Calculated properties

We ran binary-encounter-Bethe (BEB) theory on G0W0 levels//ωB97X-D3(BJ) on gaseous VMe4 (name: tetramethylvanadium) (remark: not checked against measurements) and found that its electron-impact ionization rate coefficient (Maxwellian electrons, kT = 2 eV) is 5.5e-16 m³/s, its electron-impact ionization rate coefficient (Maxwellian electrons, kT = 3 eV) is 4.2e-15 m³/s, its electron-impact ionization rate coefficient (Maxwellian electrons, kT = 5 eV) is 2.6e-14 m³/s and its electron-impact ionization rate coefficient (Maxwellian electrons, kT = 10 eV) is 1.3e-13 m³/s. We ran r²SCAN molecular dynamics on one impact of a neutral 25 eV Ar atom on clean β-Si3N4 (0001) surface after reconstruction (incident along the normal, aimed at a point 0.1 Å from the highest Si atom, on a line that passes 0.10 Å from Si 0.6 Å below the top and 1.66 Å from N at the top, slab at 0 K, depths below the host's highest atom, negative above it) (remark: one trajectory, not a mean) and found that its depth of the projectile (at 1.2 fs) is -3.17 Å, its depth of the projectile (at 7.1 fs) is -2.52 Å, its depth of the projectile (at 13 fs) is -1.87 Å, its depth of the projectile (at 19.2 fs) is -1.23 Å, its depth of the projectile (at 25.2 fs) is -0.74 Å and its depth of the projectile (at 31.8 fs) is -0.59 Å. When the reactant complex of the gas-phase protolysis Nb(N(CH3)2)5 + HCOOH → Nb(N(CH3)2)4(HCOO) + HN(CH3)2 (singlet) is calculated with r²SCAN-D4//ωB97X-D3(BJ) (remark: not checked against measurements), the enthalpy at 298 K relative to the separated reactants is -46.6 kJ/mol. We ran r2SCAN on an In atom (bonded to 4 O and 1 H; to 5 O without the defect; 2.00 Å from the defect) at an O vacancy holding one H (charge +1; as H on metal; the missing O was bonded to 3 In and 1 Zn; nearest metals Zn at 2.0 Å, In at 2.3 Å, In at 2.4 Å, In at 2.8 Å and In at 2.8 Å) in amorphous In-Ga-Zn oxide (In:Ga:Zn = 5:1:6) (remark: not checked against measurements; a learned potential made the glass; without the cell's charged background, about 0.2 eV higher per unit of positive charge; with the core hole its sign may differ) and found that its initial-state In 1s binding-energy shift (relative to its element's mean in the defect-free film) is 0.05 eV and its initial-state In 1s binding-energy shift (relative to the same atom without the defect) is 0.11 eV. When the reaction NMe2* + H* → HNMe2 (ligand's removal by adsorbed hydrogen; following HNMe2 → NMe2* + H*) on bare Cu(111) (0.88 nm² cell) is calculated with r²SCAN+rVV10 (remark: not checked against measurements), the activation barrier (from the start of the path) is 1.05 eV and the reverse barrier (from the adsorbed products) is 1.63 eV. When 2H-CdS (P6₃mc) with Al substituting for 1.39% of the Cd, 2.8×10²⁰ cm⁻³ (periodic array of neutral dopants, at the undoped r2SCAN+rVV10 lattice, no spin-orbit coupling) is calculated with LAK on r²SCAN geometries (remark: not checked against measurements), the Fermi level above the conduction band edge (undoped host with as many electrons in rigid bands) is 0.625 eV and the density of states at the Fermi level (undoped host with as many electrons in rigid bands) is 8.5e+20 per eV per cm³. When the homogeneous gas reaction in which NbI5 and Al(C2H5)3 swap ligands to yield Nb(C2H5)I4 and Al(C2H5)2I is calculated with PW6B95-D3(BJ)//ωB97X-D3(BJ) (remark: not checked against measurements; one step's saddle wasn't found in DFT), the transition-state enthalpy at 298 K (relative to the separated reactants, singlet path, step 1 of 2) is -40.8 kJ/mol. When HCOO on ethylbenzene-modified Mo(321) (1.2 ethylbenzene molecules nm⁻²) (1.67 nm² cell, PhEt: ethylbenzene) is calculated with optB88-vdW//rev-vdW-DF2 (remark: the same calculation in rev-vdW-DF2 missed its lab check on clean surfaces), the formation energy (against H2O(g), CH4(g) and H2(g)) is -0.64 eV. We ran r2SCAN on an O atom (bonded to 3 In; 3.09 Å from the defect) at an O vacancy holding two H (charge +2; as one H on metal and a hydroxyl; the missing O was bonded to 3 In and 1 Ga; nearest metals In at 2.1 Å, In at 2.2 Å, Ga at 2.4 Å, In at 2.4 Å and Ga at 3.7 Å) in In-Ga-Zn oxide (amorphous, 3:2:1 metal atomic ratio) (remark: not checked against measurements; a learned potential made the glass; without the cell's charged background, about 0.2 eV higher per unit of positive charge; with the core hole its sign may differ) and found that its initial-state O 1s binding-energy shift (relative to its element's mean in the defect-free film) is -0.83 eV and its initial-state O 1s binding-energy shift (relative to the same atom without the defect) is 0.33 eV. We ran transition-state theory with Eckart tunneling on PW6B95-D3(BJ)//ωB97X-D3(BJ) on the gas-phase protolysis AlH(C2H5)2 + H2 → AlH2(C2H5) + C2H6 (remark: the same calculation in ωB97M-V missed its lab check on rates) and found that its log10 of the rate constant in cm³ molecule⁻¹ s⁻¹ (100 °C, high-pressure limit) is -25.9, its log10 of the rate constant in cm³ molecule⁻¹ s⁻¹ (200 °C, high-pressure limit) is -23.1, its log10 of the rate constant in cm³ molecule⁻¹ s⁻¹ (300 °C, high-pressure limit) is -21.3 and its log10 of the rate constant in cm³ molecule⁻¹ s⁻¹ (400 °C, high-pressure limit) is -19.9. We ran r²SCAN on HSE06 geometries on the C–Nb complex (C_O–Nb_Zr) in monoclinic ZrO2 (space group P21/c) (charge 0, spin 1/2, on the O site with 4 Zr at a mean 2.21 Å, about C1 symmetry, nucleus: C with 1 Nb at 2.01 Å and 3 Zr at 2.27 to 2.38 Å, part of the defect and with the most spin) (remark: this charge is never the stable one; in a test radical the isotropic part was over 25% off the all-electron value) and found that its isotropic ¹³C hyperfine coupling a is 82.3 MHz and its axial ¹³C hyperfine coupling b (A∥ = a + 2b) is 58.1 MHz. When an O atom (bonded to 2 In and 2 Zn; to 2 In and 1 Zn without the defect; 2.98 Å from the defect) at an O vacancy with one H 3.2 Å away (charge -1; as H on metal; the missing O was bonded to 1 In, 1 Ga and 2 Zn; the metals nearest to the vacant site are Ga at 1.5 Å, In at 1.9 Å, Zn at 2.2 Å, In at 3.0 Å and In at 3.6 Å) in In-Ga-Zn oxide (amorphous, 2:1:2 metal atomic ratio) is calculated with HSE06 on r²SCAN geometries (remark: such values missed their lab check; a learned potential made the glass; metals trap two of the electrons, and in HSE06 such forms are almost never as stable as charge +1), the quadrupole coupling C_Q of ¹⁷O is -2.74 MHz. We ran LDA on r²SCAN+rVV10 geometries on an isolated slab with 6 metal-atom layers built from bulk P21/c Hf0.5Zr0.5O2 in the (001) orientation (Hf and Zr in alternate planes, 2×1 cell, bare, doped with 2 In for Hf and 1 O vacancy per 53 Å² cell, dopants in the middle layers) (remark: not checked against measurements) and found that its solution energy (taking up bixbyite In2O3 and giving off monoclinic HfO2) is 0.817 eV per In. We ran ωB97M-V/C-PCM//B3LYP-D4 on Si–Si bond cleavage in the silicon cluster model SiH(SiH3)F-SiH3 by OH⁻ in the presence of N(CH3)4⁺ in aqueous solution (3 further explicit waters, etchant at 1 mol/L, its parts already together, associative path) (remark: this method missed its lab check) and found that its Gibbs energy barrier at 25 °C (largest rise from the reactants or any minimum reached first) is 34.2 kJ/mol and its log10 of the Eyring rate per bond in s⁻¹ (25 °C, 1 mol/L of preassociated etchant) is 6.8. We ran LAK on r²SCAN geometries on an O atom (bonded to 4 In; 2.98 Å from the defect) at interstitial H (charge -1; as a hydroxyl; nearest metals Zn at 2.4 Å, In at 2.6 Å, In at 2.9 Å, In at 3.0 Å and In at 3.0 Å) in a-InZnO (In:Zn = 5:1) (remark: such values missed their lab check; a learned potential made the glass; the structure isn't a minimum in HSE06; it may ionize in a larger cell; metals trap two of the electrons, and in HSE06 such forms are almost never as stable as charge +1; includes a lasting rearrangement of the glass) and found that its quadrupole coupling C_Q of ¹⁷O is -1.40 MHz. We ran r²SCAN on r²SCAN+rVV10 geometries on the reaction Si-C + H2 → Si-H + H-C of one molecule with one Si-C bond in hydrogenated amorphous silicon carbonitride (SiCN:H) with 21% H (modelled as Si46N32C26H28) (at one 1.9 Å bond picked for a low product, with the attacked Si bonded to 2 N and 2 C, and the leaving C to 3 Si at angles of 110° and 117° to the bond) (remark: the same calculation in r2SCAN+rVV10 missed its lab check on reaction energies; the glass is a bond-switching model; other bonds change too; this glass's gap and easiest reactions may be those of defects) and found that its reaction energy (from the free gas and the empty glass, negative if favourable) is -1.42 eV. When cubic rocksalt (B1) AlN with lithium and hafnium substituting 2.08% and 4.17% of the cations, respectively (stress-free, one quasi-random Al45Hf2LiN48 cell) is calculated with r²SCAN+rVV10 (remark: not checked against measurements), the lattice constant a is 4.070 Å. When the P–vacancy complex (P_Si–V_O) in hafnon (HfSiO4) (charge 0, spin 1/2, about Cs symmetry, nucleus: Hf with 7 O at 2.11 to 2.26 Å, with the most spin) is calculated with HSE06 (remark: hardly checked against measurements for such a metal; this charge is never the stable one; the orbital term is left out, and may be large; the isotropic part lacks core polarization), the isotropic ¹⁷⁷Hf hyperfine coupling a is 89.4 MHz and the axial ¹⁷⁷Hf hyperfine coupling b (A∥ = a + 2b) is 10.8 MHz. We ran PBEsol on Ti on the Al site at the Σ11 (113)[1-10] symmetric tilt GB in L1_2 Al3Sc (0.9 solute atoms per nm²) (remark: not checked against measurements) and found that its segregation energy from the same sort of site in bulk Al3Sc (negative if bound) (most stable site) is -0.22 eV. We ran RPBE on a Si dangling bond backed by two Si and one Ge near the interface of the HfO2/SiO2 stack on Si0.75Ge0.25(001) strained to Si (0.4 Å into the Si0.75Ge0.25 from interface 1, the upper (001) face of Si0.75Ge0.25 against SiO2, total charge 0, reaction: Si-H + HF → Si-F + H2) (remark: one path at one site in one model; not checked against measurements) and found that its energy of the initial state relative to the neutral passivated site alone and HF in the gas is -0.60 eV, its energy of the transition state relative to the neutral passivated site alone and HF in the gas is 1.58 eV, its energy of the final state relative to the neutral passivated site alone and HF in the gas is -0.84 eV and its reaction energy from separated reactants to separated products is -0.82 eV. When an O atom (bonded to 2 In and 1 Ga; 2.28 Å from the defect) at an O vacancy (charge +2; the missing O was bonded to 3 In and 1 Ga; nearest metals In at 2.0 Å, In at 2.0 Å, Ga at 2.2 Å, In at 2.6 Å and Ga at 3.7 Å) in amorphous In-Ga oxide (In:Ga = 3:1) is calculated with LAK on r²SCAN geometries (remark: such values missed their lab check; a learned potential made the glass), the quadrupole coupling C_Q of ¹⁷O is 5.82 MHz. We ran HISS on a Si dangling bond (backed by two Si and one O) with added O near the interface of HfO2/SiO2 on Si(001) (0.6 Å into the Si from interface 1, the upper (001) face of Si against SiO2) (remark: one site in one model; shallow levels aren't counted; a lower structure may be missing; the passivant also bonds to other atoms; the defect moves or rebonds away from this site) and found that its stable charge with the Fermi level at the VBM of Si is 1 e and its stable charge with the Fermi level at the CBM of Si is -1 e. We ran transition-state theory on rev-vdW-DF2//r²SCAN+rVV10 on the reaction O-H* + SiH(NMe2)3 → O-SiH(NMe2)2* + HNMe2 (first ligand exchange) on hydroxylated α-Al2O3(0001), with 5.1 terminal OH and 5.1 bridging OH per nm² (1.37 nm² cell) (remark: r2SCAN+rVV10 missed its lab check on barriers; a lower path may exist) and found that its log10 of the rate constant of crossing the barrier in s⁻¹ (from the adsorbed state, 100 °C) is 0.5, its log10 of the rate constant of crossing the barrier in s⁻¹ (from the adsorbed state, 200 °C) is 3.0, its log10 of the rate constant of crossing the barrier in s⁻¹ (from the adsorbed state, 300 °C) is 4.7 and its log10 of the rate constant of crossing the barrier in s⁻¹ (from the adsorbed state, 400 °C) is 5.8. We ran DD-PBE0 on HSE06 geometries on the Be–C complex (Be_B–C_N) in hexagonal BN (at the measured lattice, charge +1, spin 1/2, about Cs symmetry, nucleus: Be with 3 N at 1.67 to 1.88 Å and 1 C at 1.75 Å, part of the defect, 1.67 Å from the atom with the most spin) and found that its isotropic ⁹Be hyperfine coupling a is 4.21 MHz, its axial ⁹Be hyperfine coupling b (A∥ = a + 2b) is 0.47 MHz, its quadrupole coupling eQVzz/h of ⁹Be is 0.37 MHz and its net spin on the atom (in its Voronoi cell) is 0.017 electrons.